HISS gives Cs2TeCl4Br2 (space group I4/mmm) an electron effective mass m* of 0.62 m0.
HSE12 predicts that a nanosheet of HfS2 (space group R-3m) (4-layer) has an electron effective mass m* of 0.42 m0.
r2SCAN predicts that Li2HfZr3N6 (space group Cm) (remark: doubtful) has an electron effective mass m* of 0.68 m0.
r2SCAN gives Mg2SnSiP4 (space group I-4) (remark: doubtful) an electron effective mass m* of 0.48 m0.
MS0 predicts that MgY2HfO6 (space group P21/c) has an electron effective mass m* of 1.22 m0.
r2SCAN+D3(BJ) predicts that a sheet of BiSeBr (space group P3m1) (1 layer) has an electron effective mass m* of 0.23 m0.
MVS gives SrCdH4F8 (space group F222) an electron effective mass m* of 0.65 m0.
r2SCAN predicts that K2MoOF5 (space group I4mm) (remark: doubtful) has an electron effective mass m* of 6.43 m0.
PBEsol gives In4SiCS2 (space group I-42m) an electron effective mass m* of 0.06 m0.
rev-vdW-DF2 predicts that a nanosheet of GeP (space group P-3m1) (1-layer) has an electron effective mass m* of 0.34 m0.
WC predicts that CdZn4S2Te3 (space group Cm) has an electron effective mass m* of 0.10 m0.
r2SCAN gives BaAg2SnTe2SSe (space group P1) an electron effective mass m* of 0.44 m0.